{"compound": "monoclinic ordered Hf₀.₅Zr₀.₅O₂", "space_group": "Pc, monoclinic", "system": "interstitial H atom paired with substitutional C on the O site, polar o-phase, alternating Hf/Zr (001) layers, q = -3, 4-coordinate O site, defect point group C1", "method": "RPBE at r²SCAN's lattice", "remark": "the structure may be metastable in r2SCAN", "bond length H-Zr (at the defect) [Å]": 1.972, "mean distance from C to 2 Zr neighbours (for the defect's C) [Å]": 2.101}